With r2SCAN on HSE06 geometries, we obtain for K at the Al position in AlN (aluminium nitride) (charge +1, spin 3/2, about C3v symmetry, nucleus: N with 3 Al at 1.82 to 1.83 Å and 1 K at 2.39 Å, 3.78 Å from the atom with the most spin) (remark: a state with opposed spins is lower; the ground state is unsure; in a test radical the isotropic part was over 25% off the all-electron value) an isotropic ¹⁴N hyperfine coupling a of 1.65 MHz and an axial ¹⁴N hyperfine coupling b (A∥ = a + 2b) of 1.70 MHz.